DFT results

Calculations on a neutral O interstitial (O_i) in rutile-type silicon(IV) oxide (24-atom cell, O-rich growth conditions) with MACE-MPA-0 (machine-learned potential) yield a ΔE_f of 5.37 eV. With DFT (PBE), we obtain for a neutral N monovacancy (VN) in molybdenum mononitride (space group P6_3/mmc, no. 194) (32-atom cell, N-rich growth conditions) a ΔE_f of 1.23 eV. Calculations on the neutral H interstitial (H_i) in InGa2Al3N6 (space group P3m1, no. 156) (36-atom supercell, referenced to the pure elements) with RPBE+D3 (remark: doubtful: it includes the strain energy of another functional's geometry) yield a ΔE_f of 2.09 eV. Calculations on a neutral O monovacancy (VO) (next to 1 Cu and 3 Sc) in ScCu2AlO4 (space group P-3m1, no. 164) (32-atom supercell, referenced to the pure elements) with DFT-LDA (remark: doubtful: it includes the strain energy of another functional's geometry) yield a ΔE_f of 6.17 eV. With DFT (PBE), we obtain for a neutral N monovacancy (VN) (next to 6 In) in YAl2In2N5 (space group R3m, no. 160) (40-atom supercell, referenced to the pure elements) (remark: doubtful: it includes the strain energy of another functional's geometry) a ΔE_f of 1.56 eV. Calculations on a neutral C-on-N antisite (CN) in Hf2CN (space group R-3m, no. 166) (28-atom supercell, referenced to the pure elements) with r2SCAN meta-GGA yield a ΔE_f of 1.66 eV. Calculations on a neutral Zn-on-Te antisite (ZnTe) (site 3 of 3) in ordered ZnS0.4Te0.6 (space group Cm, no. 8) (30-atom supercell, referenced to the pure elements) with DFT (PBE) (remark: doubtful: it includes the strain energy of another functional's geometry) yield a ΔE_f of 2.88 eV. With rSCAN, we obtain for the neutral O interstitial (O_i) in ordered Ga0.375Al0.625As (space group P3m1, no. 156) (48-atom supercell, referenced to the pure elements) (remark: doubtful: it includes the strain energy of another functional's geometry) a ΔE_f of -1.76 eV.